Formula	Case	Theory	Remark	log10 of the uptake rate on oxidised Cu over that on SiO2 at 150 °C	log10 of the uptake rate on oxidised Cu over that on SiO2 at 250 °C	log10 of the uptake rate on oxidised Cu over that on SiO2 at 350 °C
Cu2O(100) (native Cu oxide model, 5.6 bridging OH/nm²) vs. a-SiO2 (4.1 OH/nm²)	initial uptake of HfI4 with no inhibitor, partial pressure of the precursor: 10 Pa	transition-state theory on HSE06-D3(BJ)//r2SCAN+rVV10 (no better than guessing on published processes)	r2SCAN+rVV10 missed its lab check on sticking probabilities; first steps on ideal surfaces, not a film's selectivity; one patch of a glass that a learned potential made; the reference surface relaxed to a lower form; the slab has a lower form; this approach missed its lab check on selectivity; uptake on oxidised Cu may be too high	0.0	0.0	0.0